First-principles data

r2SCAN run on NbCo5 (space group P-62m, no. 189), same cell size and shape as MnCo5 (remark: doubtful) finished: lowest optical phonon at the zone centre (negative if imaginary) = 129.9 cm⁻¹
PBEsol run on Hg2ZnSSe2 (space group P3m1, no. 156) finished: volume = 25.4 Å³ per atom
HSE06 run on Sn5SSe2Te2 (space group I4mm, no. 107) finished: formation energy = -0.30 eV per atom
LDA run on HfNb5N6 (space group P-6m2, no. 187) finished: density of states within about 0.4 eV of the Fermi level = 0.245 states/eV per atom
PET-OMat-S (machine-learned potential) run on Ti5TaSb2 (space group P-4m2, no. 115) finished: formation energy = -0.34 eV per atom
AM05 run on CaTaN2 (space group R-3m, no. 166) finished: volume = 11.8 Å³ per atom
r2SCAN run on MgIn2HfO6 (space group R3, no. 146), [11-20] axis strained by -4.5%, remaining dimensions unchanged finished: calculated smallest direct gap = 3.437 eV
vdW-DF run on Ga5PAs3Sb (space group Imm2, no. 44) finished: mean electron effective mass = 0.04 electron masses